First-principles data

amorphous-phase InGaZnO4, H atom (neighbours Zn at 1.60 Å (which has 3 O), In at 1.96 Å (4 O); nearest O at 2.56 and 2.58 Å) at interstitial H (charge -1; as H on metal; nearest metals Zn at 1.6 Å, In at 2.0 Å, Zn at 2.5 Å, Zn at 2.5 Å and Ga at 3.0 Å) by HSE06 on r2SCAN geometries (remark: such values missed their lab check, which had only other elements; a learned potential made the glass; usually not the lowest form at this charge) → ²H NMR quadrupolar coupling parameter C_Q 0.055 MHz, quadrupolar asymmetry 0.64
a-SiO2 slab with 4.1 surface OH per nm², bis(ethylbenzene)molybdenum adsorbed on a full inhibitor layer of acetic acid (bound by AcOH + OH* → C2H3O2* + H2O; 3.4 per nm²), less one molecule per cell,, cell footprint 1.45 nm² by HSE06-D3(BJ)//r2SCAN+rVV10 (remark: not checked against measurements; a structure isn't fully relaxed; one patch of a glass that a learned potential made; the slab has a lower form) → E_ads of the molecule (negative = bound) -0.72 eV